Simulation summary

| formula | space group | system | theory | result |
|---|---|---|---|---|
| SrC6Br | P-6m2 | - | r2SCAN | cell volume per atom 15.3 Å3/atom |
| InAlMoO6 | Pbcn | - | r²SCANh | calculated energy band gap 2.97 eV |
| inverse perovskite Ti3InN | - | - | r²SCAN+rVV10 | largest local moment 0.37 Bohr magnetons; magnetisation μ_0M 0.00 T; absolute spin polarisation at the Fermi level 0.00 %; lowest energy among non-FM spin configurations, referenced to FM -14 meV per magnetic atom |
| Zn2HfTiN4 | Pc | - | DD-RSH-CAM with spin-orbit coupling | calculated energy band gap 3.30 eV |
| MgCrP2O7 | P-1 | - | r²SCAN+U | B_0 118 GPa |
| TiAl3B8 | P6/mmm | - | r2SCAN | magnetic moment per atom 0.00 μB per atom |
| OsIrAl2 | Fm-3m | spin-orbit: if heavy | the bands' velocities (r²SCAN, with PBEsol's spin-orbit correction) | ħω_p (r2SCAN, incl. any SOC correction) 6.30 eV |
| AgGaSi2As4 | I-4 | temperature: 300, grain: 50 | r2SCAN | lattice thermal conductivity along the most conductive direction at 300 K (BTE, r2SCAN) 11.21 W/(m·K); Tr(κ_L)/3 of the isotopically pure material at 300 K (BTE, r2SCAN functional) 10.45 W/(m·K); fractional four-phonon contribution to the inverse lifetime of heat-carrying phonons at 300 K from Boltzmann transport theory at the r2SCAN level 13.3 %; mean free path above which phonons carry half of the heat at 300 K (Boltzmann transport, r²SCAN) 201.3 nm; r2SCAN phonon thermal conductivity in the a direction at 300 K from Boltzmann transport theory 11.21 W/(m·K); κ_lat,b (300 K, BTE, r2SCAN) 11.21 W/(m·K) |